Calculated properties

Within r²SCAN ΔSCF, a Zn atom (neighbours O at 1.86, 1.92 and 2.14 Å; H at 1.70 Å; nearest metal In at 2.97 Å; 1.7 Å from the defect) at an O vacancy holding one H (charge +1; as H on metal; the missing O was bonded to 1 In and 3 Zn; nearest metals Zn at 1.8 Å, Zn at 2.0 Å, In at 2.2 Å, Zn at 2.6 Å and Ga at 3.3 Å) in amorphous form of InGaZnO₄ (remark: not checked against measurements; a learned potential made the glass; without the cell's charged background, about 0.2 eV higher per unit of positive charge) is found to have a ΔBE(Zn 2p) relative to the Zn mean in the defect-free film of 0.30 eV.